1. KGdSiS4 (P21): r2SCAN density 3.33 g/cm³, energy above competing phases -45 meV/atom, cohesive energy 4.69 eV/atom
2. cobalt aluminum silicide (Co2AlSi2) (P3m1): r2SCAN density 5.55 g/cm³, energy above competing phases -24 meV/atom, cohesive energy 4.96 eV/atom, states at Fermi level 0.27 per eV per atom
3. ytterbium(II) oxide (YbO) (Fm-3m): r2SCAN density 11.56 g/cm³, energy above competing phases -152 meV/atom, cohesive energy 5.61 eV/atom, states at Fermi level 0.51 per eV per atom
4. rubidium calcium chloride (Rb4CaCl6) (R-3c): r2SCAN+rVV10 density 2.83 g/cm³, energy above competing phases -8 meV/atom, cohesive energy 3.67 eV/atom
5. Hg2Au4SeS3 (P21): r2SCAN+rVV10 density 9.90 g/cm³, cohesive energy 2.99 eV/atom
6. thallium vanadium tungsten oxide (TlVWO6) (Ima2): r2SCAN density 6.68 g/cm³, energy above competing phases 6 meV/atom, cohesive energy 5.73 eV/atom
7. Al2Cr2S5 (P-3m1): r2SCAN density 3.01 g/cm³, energy above competing phases 30 meV/atom, cohesive energy 4.29 eV/atom, states at Fermi level 0.17 per eV per atom
8. ordered Ga0.5Al0.5Te (Pna21): r2SCAN+D4 density 4.72 g/cm³, energy above competing phases 147 meV/atom